1. Ba$_{4}$Y$_{2}$Fe$_{2}$O$_{11}$ (space group Pmc2$_{1}$, #26), species: O2, start: crystal: r2SCAN+U mass of O$_{2}$ liberated in step 1 per unit mass of starting material 0.5 %